Calculated properties

| Crystal | Symmetry | Case | Method | Remark | Result |
|---|---|---|---|---|---|
| Os2Al3 | I4/mmm, tetragonal | atomic site-swapping disorder, S = 0.75, where S = 1 is full order and S = 0 a random alloy, magnetic moments started ferromagnetic | PBEsol | - | estimated relative weight of Al states in the Fermi-level PDOS 7 % |
| 4H-SiC | - | Mo on the Si site, 4H polytype, charge -1, spin 3/2, on the quasi-cubic site of Si, about Cs symmetry, nucleus: Si with 4 C at 1.85 to 1.91 Å, 3.06 Å from the atom with the most spin, mean of 3 alike | PBEsol on HSE06 geometries | - | net spin within the atom's Voronoi cell 0.023 electrons |
| O vacancy close to the o-HfO2(100)/a-Al2O3 heterointerface | - | o-HfO2, 0.8 Å from interface 1, 1×Al + 2×Hf coordination | HISS | one site in one model; the same calculation in HSE06 missed its lab check | ε(+2/+1) − E_VBM (orthorhombic HfO2) 5.21 eV; ε(+1/0) − E_VBM (orthorhombic HfO2) 5.36 eV; ε(0/-1) − E_VBM (orthorhombic HfO2) 6.30 eV; ε(-1/-2) − E_VBM (orthorhombic HfO2) 6.38 eV |
| bare (111)-oriented iridium surface | - | N atom (bonded to C and Ta, and to Ir of the surface) of intact adsorbed Ta(NtBu)(NEt2)3, at a coverage of 0.63/nm² | RPBE ΔSCF on r2SCAN+rVV10 geometries | its lab check passed, but had no case like this | N 1s core-level binding energy relative to EF (calibrated against one experimental peak) 396.92 eV |
| InGaZnO4 (amorphous, 6.9 surface OH per nm²) | - | N atom (in C3H10NOSn; bonded to 2 C and Sn, and to Ga of the surface) of the adsorbed product of the step O-SnMe(NMe2)2* + H2O → O-SnMe(NMe2)(OH)* + HNMe2 (earlier: SnMe(NMe2)3 binds at O-H and loses NMe2 as HNMe2), at a coverage of 0.86/nm² | r2SCAN on r2SCAN+rVV10 geometries | one small patch, and a learned potential made the glass; the surface is metastable, as it has a lower form; the product may have lower forms | initial-state Bader charge of N (no core hole) -1.28 e; N Bader charge (core-hole state, incl. hole charge) -1.20 e; Bader electrons gained by the adsorbate upon core-hole creation (overestimates the charge transfer) 0.28 |
| gaseous SiH2(AsH3) | - | name: (arsine)dihydridosilicon | binary-encounter-Bethe (BEB) theory on G0W0 levels//ωB97X-D3(BJ) | not checked against measurements | electron-impact ionisation rate coefficient for Maxwellian electrons at kT = 2 eV 8.2e-16 m³/s; electron-impact ionisation rate coefficient for Maxwellian electrons at kT = 3 eV 4.8e-15 m³/s; electron-impact ionisation rate coefficient for Maxwellian electrons at kT = 5 eV 2.4e-14 m³/s; electron-impact ionisation rate coefficient for Maxwellian electrons at kT = 10 eV 9.9e-14 m³/s |
| RuAl | Pm-3m, cubic | Ti_Al-O_i pair, CsCl prototype, 108-site supercell, pair distance 1.92 Å, no common host neighbour, O coordinated by 1 Al | RPBE on rescaled r2SCAN geometries | not checked against measurements | binding energy (positive for attraction) 0.270 eV |
| cubic BAs | - | Si on the As site next to an interstitial H atom, charge 0, Cs symmetry, atom: the defect's H, with 1 B and 1 Si as neighbours | r2SCAN | - | largest principal self-force constant with all other atoms frozen 24.2 eV/Å²; second-largest eigenvalue of the single-atom Hessian (all other atoms frozen) 3.00 eV/Å²; lowest eigenvalue of the single-atom Hessian (all other atoms frozen) 0.67 eV/Å²; ΔZPE (H − D, harmonic approximation) 68 meV |
| α-cristobalite SiO2(101) surface with 4.9 single silanol groups per nm² | - | band of the bend of OH bonded to Hf and Si (one mode per cell) at the reacting site after the step O-Hf(OMe)3* + H2O → O-Hf(OH)(OMe)2* + MeOH (earlier: Hf(OMe)4 monomer binds at O-H and loses OMe as MeOH), 1.6 nm² supercell | rev-vdW-DF2 | not checked against measurements; the product may have lower forms | IIR per cell (E ⊥ surface) 10 km/mol |
| the reaction SiHOC(CF3)(CHC(CF3)(O))* → SiOC(CF3)(CHC(CF3)(O))* + H* on Rh(100) | - | - | rev-vdW-DF2 | not checked against measurements | reaction energy at infinite separation of the adsorbed species -0.31 eV |
| AuAl2 | Fm-3m, cubic | vacancy-mediated migration of Sb, substitutional on the Al site, paired with V_Al | r2SCAN | not checked against measurements | solute–vacancy binding energy (positive = attractive) 0.51 eV |
| bare α-Al2O3(0001) | - | Se atom (bonded to 2 H, and to Al of the surface) of intact adsorbed H2Se, coverage 0.73 per nm² | r2SCAN ΔSCF on r2SCAN+rVV10 geometries | not checked against measurements; at best metastable, as a reacted form is lower | selenium 3d5/2 core-electron binding energy shift (ΔCEBE) from Se bonded to 2 H in gaseous H2Se -0.41 eV; initial-state component of the Se 3d5/2 binding energy shift with respect to Se coordinated by 2 H atoms in gaseous H2Se 1.05 eV; screening contribution to the Se 3d5/2 binding energy shift with respect to Se bound to 2 H atoms in gaseous H2Se -1.46 eV |
| TaN(001)/amorphous HfO2/TaN(001) with an excess of 4.8 O atoms nm⁻² | - | Hf atom (bonded to 6 O at 1.97 to 2.37 Å and 1 N at 2.19 Å; 2.2 Å from the defect's centre; 2.7 Å into the amorphous HfO2 from the electrode's outer plane) at an O vacancy (2.0 Å into the amorphous HfO2 from the electrode's outer plane) in a stack | r2SCAN ΔSCF | atoms' shifts narrowly missed their lab check; one small model of the interface; the stack has a lower, rebuilt form; includes a wider rearrangement of the stack; atoms move off their sites; a final state screened by an electron from the metal, up to 1 eV under the poorly screened one; the oxide's binding energies are probably too high | Fermi-referenced Hf 4f binding energy of the solid minus the vacuum-referenced value for HfF4 gas -8.63 eV |
| C on Hf's site near the interface of monoclinic HfO2(001) on amorphous SiO2 | - | 0.4 Å into monoclinic HfO2 from interface 2, site bonded to 7 O | HISS | one site in one model; includes a wider rearrangement of the stack; its depth differs with its charge; the same calculation in HSE06 missed its lab check | effective correlation energy U_eff at charge state -1 -1.89 eV |
| gas-phase reaction of Rh(CH2CHCH2)(CO) with H2S giving the oxidative-addition product RhH(CH2CHCH2)(SH)(CO) | - | - | transition-state theory with Eckart tunneling on PBE0-D3(BJ)//ωB97X-D3(BJ) | the same calculation in ωB97M-V missed its lab check on rates; in ωB97M-V at 300 °C it's limited by collisions, so only an upper bound; part of the path wasn't followed, so the barrier may be higher; overstated, as the saddle lies below the reactants; may be far slower at low pressure | log10(k∞/cm³ molecule⁻¹ s⁻¹) at 100 °C -9.4; log10(k∞/cm³ molecule⁻¹ s⁻¹) at 200 °C -9.3; log10(k∞/cm³ molecule⁻¹ s⁻¹) at 300 °C -9.3; log10(k∞/cm³ molecule⁻¹ s⁻¹) at 400 °C -9.3 |
| gaseous Co(NH2)2 | - | name: diamidocobalt | G0W0@ωB97X-D3(BJ)//ωB97X-D3(BJ) | not checked against measurements | ionisation energy of occupied level 7, counted from the highest, degenerate levels grouped 10.6 eV; ionisation energy of occupied level 8, counted from the highest, degenerate levels grouped 11.4 eV; ionisation energy of occupied level 9, counted from the highest, degenerate levels grouped 11.9 eV; ionisation energy of occupied level 10, counted from the highest, degenerate levels grouped 12.1 eV; ionisation energy of occupied level 11, counted from the highest, degenerate levels grouped 12.8 eV; ionisation energy of occupied level 12, counted from the highest, degenerate levels grouped 13.0 eV |
| MoN | Pnma, orthorhombic | interstitial B diffusion, B on the N site with that atom kicked out in the ground state, along the fastest diffusion direction, [001], B2H6 and H2 at 1 bar each, assuming a dilute solution and no compound formation | PBEsol + harmonic transition-state theory on rescaled r2SCAN geometries and vibrations | not checked against measurements; the defect's cell may have distorted, which slightly raises its energy | log₁₀ of the permeability Φ (atoms m⁻¹ s⁻¹) at 100 °C -36.7; log₁₀ of the permeability Φ (atoms m⁻¹ s⁻¹) at 400 °C -7.9; log₁₀ of the permeability Φ (atoms m⁻¹ s⁻¹) at 800 °C 5.5 |
| CdF2(111) slab | - | reaction Cd(OCH3)2* → Cd vacancy + Cd(OCH3)2(g) at a top Cd atom (originally bonded to 7 F), surface unit cell of 1.50 nm² | HSE06-D3(BJ)//r2SCAN+rVV10 | not checked against measurements; a state may be metastable | E_des of the etch product 4.51 eV |
| interstitial O near the β-Ga2O3(-201)/a-Al2O3 interface | - | d = 3.1 Å from interface 1 into a-Al2O3, first shell: 2 Al / 1 O (charge +2), 3 Al (charge -2) | r2SCAN | one site in one model; its depth differs with its charge; the same calculation in HSE06 missed its lab check | effective correlation energy U_eff at charge state +1 1.15 eV; effective correlation energy U_eff at charge state 0 0.88 eV; effective correlation energy U_eff at charge state -1 -0.36 eV |
| anatase TiO2 (I41/amd) with H on 3.12% of the O sites (1.8×10²¹ cm⁻³) | - | periodic array of neutral dopants, at the undoped r2SCAN lattice, no spin-orbit coupling | LAK on r2SCAN geometries | not checked against measurements | EF − E_CBM of the pure host at equal electron concentration with a homogeneous compensating background charge 0.438 eV |
| bixbyite In2O3 | - | Al on the In site next to Mo on the In site, most stable geometry for each charge state | r2SCAN | the supercell may bias an open shell's anisotropy; not checked against measurements | lowest principal value of the defect elastic dipole, q = +2, Fermi energy at the valence-band maximum (expansion positive) -15.9 eV; intermediate principal value of the force dipole tensor (elastic dipole, positive for dilation of the crystal) in the +2 charge state, EF at the valence band top -11.6 eV; largest elastic dipole eigenvalue at charge +2, Fermi energy at the valence-band maximum (positive if the lattice expands) -9.7 eV |
| zinc segregated at the Ru(0001)∥N-terminated wz-AlN(000-1) coincidence interface | - | most stable site, solute coverage 1 atom per 0.76 nm², 4:3 coincidence cell, 30° rotation, AlN strained 0.5% and 0.5% | r2SCAN | an idealized interface, with no sites tried inside the AlN | shortest Zn–Ru interatomic distance involving the solute 2.54 Å; shortest Zn–N interatomic distance involving the solute 2.73 Å; shortest Zn–Al interatomic distance involving the solute 3.14 Å; q_Bader of the Zn solute 0.48 e; Voronoi cell volume of the Zn solute 13.8 Å3 |
| (10-10) face of AlN whose topmost Al atoms each carry one NH2 and whose topmost N atoms each carry one H | - | band of the rock of NH2 bonded to Hf (mixed with the antisymmetric Hf-N stretch of NH2 bonded to Hf; the higher in wavenumber of 2 such; one mode per cell) at the reacting site before the step N-H* + N-Hf(NH2)3* → (N)2Hf(NH2)2* + NH3 (earlier: HfCl4 binds at N-H and loses Cl as HCl, then NH3 replaces the grafted group's Cl with NH2, releasing HCl (three times)), 0.9 nm² supercell | r2SCAN+rVV10 | not checked against measurements | IIR per cell (E ⊥ surface) 12 km/mol |
| gas-phase dissociation Cu(acac)(C2Me2) → Cu(acac) + MeC≡CMe | - | C2Me2: 2-butyne, acac: acetylacetonato | PBE0-D3(BJ)//ωB97X-D3(BJ) | not checked against measurements | bond dissociation energy at 0 K 1.69 eV |